r²SCAN+D3(BJ) run on Bi3InSe3Te3 in R3m, rhombohedral finished: hole mass (harmonic mean over directions) = 0.843 m_e
OFR2 run on TiCuPt in P63/mmc, on the lattice of TiIrPt finished: density of states within about 0.2 eV of the Fermi level = 0.780 states/eV per atom
SevenNet-l3i5+D3(BJ) (machine-learned potential) run on Sr4BaS5 in I4/mmm, tetragonal finished: elastic constant C44 = 18.36 GPa, Poisson's ratio (Hill average) = 0.276, longitudinal speed of sound in a polycrystal = 4.665 km/s, transverse speed of sound in a polycrystal = 2.595 km/s, elastic Debye temperature = 283.0 K
PET-OMat-S (machine-learned potential) run on ScAu4 in I4/m, tetragonal finished: lowest optical phonon at the zone centre (negative if imaginary) = 68.26 cm⁻¹
DFT (r2SCAN) run on ZrSnO4 in C2/m, monoclinic finished: highest zone-centre vibration of the computed cell = 852.5 cm⁻¹, energy of mixing from SnO2 and ZrO2 in the C2/m structure = -16.32 meV/atom
vdW-DF3-opt2 run on CsSrInI6 in P312 (remark: doubtful: it relaxed to a cell whose proportions differ from the given one's by over 8%) finished: mean electron effective mass = 0.55 electron masses
DFT (r2SCAN) run on Mg3VO4 in P2/c, -2.4% biaxial strain in the (100) plane finished: largest spin moment on one atom = 2.237 μB, mean in-plane stress, positive in tension = -9.772 GPa
DFT-PBEsol run on ZrCoZn in Cmcm, orthorhombic, uniaxial [001] strain of +0.8% finished: density of states within about 0.2 eV of the Fermi level = 0.589 states/eV per atom, energy relative to the unstrained cell = 0.511 meV/atom, uniaxial stress, positive in tension = 1.282 GPa
hybrid DFT (HSE06) run on FrCsPb2F6 in Fm-3m, cubic, (111) plane strained biaxially by -2.4% finished: lattice constant a = 9.699 Å, density = 6.451 g/cm³, mean distance to the nearest neighbour = 2.613 Å, shortest distance from Pb to its first shell of neighbours = 2.424 Å, longest distance from Pb to its first shell of neighbours = 2.425 Å, strain normal to the (111) plane = 2.982 %
DFT-PBEsol run on Mo3RuN4 in P-3m1, trigonal finished: lowest optical phonon at the zone centre (negative if imaginary) = 60.07 cm⁻¹
r²SCAN+D3(BJ) run on RaAs2O6 in P-31m, trigonal finished: volume = 13.9 Å³ per atom
HSE12s+SOC run on Hg5Se2Te3 in R3m, rhombohedral finished: calculated band gap = 0.00 eV
DFT (LDA) run on AlVO4 in F-43m finished: mean electron effective mass = 3.03 electron masses
hybrid DFT (HSE06) run on SrZn2SiAs in I4mm, tetragonal finished: calculated band gap = 0.00 eV
PET-OMAD-S (machine-learned potential) run on AuInGe in F-43m, cubic finished: volume = 21.8 Å³ per atom
DFT (r2SCAN) run on AlRuGa in Pmmm, orthorhombic finished: density = 6.577 g/cm³, mean distance to the nearest neighbour = 2.532 Å, lattice constant a = 2.844 Å, lattice constant b = 4.187 Å, lattice constant c = 4.193 Å, mean distance from the Al site to its 10 nearest neighbours = 2.767 Å